Calculated properties

compound; space group; case; method; remark; result
amorphous In-Ga-Zn oxide (In:Ga:Zn = 5:1:3); -; O atom (bonded to 2 In and 1 Zn at 1.91 to 2.13 Å), defect-free, quenched sample 3; LAK on r²SCAN geometries; "such values missed their lab check; a learned potential made the glass"; ¹⁷O C_Q 3.05 MHz
InGaZnO4; P2/m; vacancy of Ga next to interstitial H, with its cations ordered, net spin 1 μB at charge +1 and 0 μB at charge 0; DD-r²SCAN; one charge is never the lowest (negative U); "generalised configuration coordinate offset ΔQ between the +1 and 0 charge states 3.14 amu^½ Å; largest atom displacement on changing charge state, +1/0 0.16 Å"
the gas-phase dissociation BCl3(OMe2) → BCl3 + Me2O; -; -; PBE0-D3(BJ)//ωB97X-D3(BJ); not checked against measurements; bond dissociation energy (BDE) at 0 K 0.48 eV
amorphous Si3N4 with 4.3 NH2 and 4.3 NH per nm²; -; "reaction [C2H3O2]* + Hf(MeCp)2Me2 → Me* + [C2H3O2]Hf(MeCp)2Me (Hf(MeCp)2Me2 = dimethylbis(methylcyclopentadienyl)hafnium) at a full inhibitor layer of acetic acid (bound by AcOH + NH2* → C2H3O2* + NH3; 4.3 per nm²), 1.16 nm² cell, gas at 10 Pa"; transition-state theory on r²SCAN+rVV10; "not checked against measurements; an unconfirmed saddle; its edge-sharing tetrahedra may be unusually reactive; one patch of a glass that a learned potential made; the slab has a lower form; with estimated vibrations"; "log10 of the net turnover frequency in s⁻¹ at 150 °C, neglecting competing reactions -22.6; log10 of the net turnover frequency in s⁻¹ at 250 °C, neglecting competing reactions -18.9; log10 of the net turnover frequency in s⁻¹ at 350 °C, neglecting competing reactions -16.4"
Rh on Pd's site in free-standing monolayer PdSe2 (pentagonal); -; -; rev-vdW-DF2; not checked against measurements; formation energy when neutral (from fcc Rh and fcc Pd) 0.87 eV
gaseous IrO2; -; name: iridium dioxide; ωB97X-D3(BJ); -; "harmonic vibrational frequency of mode 1 of 3 (ascending order) 90 1/cm; harmonic vibrational frequency of mode 2 of 3 (ascending order) 1028 1/cm; harmonic vibrational frequency of mode 3 of 3 (ascending order) 1099 1/cm"
a 5-atom Sb cluster on Ru(0001); -; unreacted with the surface; RPBE; the same calculation in r2SCAN+rVV10 missed its lab check; energy of the heaped or upright form less the flat-lying form 2.75 eV
tetragonal (P42/nmc) Hf0.5Zr0.5O2 doped with Nb on 12.5% of the cation sites and charge-compensating vacancies on 3.12% of the cation sites; -; stress-free, one quasi-random Zr14Hf13Nb4O64 cell; HSE06 on r²SCAN+rVV10 geometries; "not checked against measurements; the tetragonal cell is distorted, and is tetragonal only on average"; "highest occupied level relative to that of the polar Pca2_1 phase, aligned at the anions -0.07 eV; conduction band minimum relative to that of the polar Pca21 phase (aligned at the anions) 0.16 eV"
gas-phase reaction Sn(iPr)(NMe2)3 → SnH(NMe2)3 + propene; -; -; r²SCAN-D4//PBE0-D3(BJ); not checked against measurements; single-step enthalpy barrier at 298 K 274.3 kJ/mol
Si–O bond cleavage in SiH(OH)2–OSiH3 (hydrogen silsesquioxane cluster model) by F⁻ in aqueous solution; -; 3 further explicit waters, etchant at 1 mol/L, associative path; LC-ωPBE-D3(BJ)/SMD//B3LYP-D4; this method missed its lab check; "effective activation Gibbs energy at 25 °C (maximum rise above the lowest preceding minimum, reactants included) 62.9 kJ/mol; lg(k/s⁻¹) per bond from Eyring theory at 25 °C and c(etchant) = 1 mol/L 1.8"
Cu at the Σ13 (431)[-111] symmetric tilt grain boundary in bcc Mo; -; substituting for Mo 2.3 Å from the boundary plane, one solute atom per 1.01 nm²; DFT (r2SCAN); this method missed its lab check; E_seg relative to a substitutional site in bulk Mo (negative if bound) -0.29 eV
gaseous GeHI3; -; name: triiodogermane; CCSD(T)//ωB97X-D3(BJ); not checked against measurements; "adiabatic ionization energy (AIE) including structural rearrangement of the cation 9.19 eV; electron affinity E(optimized neutral) − E(optimized anion) 2.06 eV"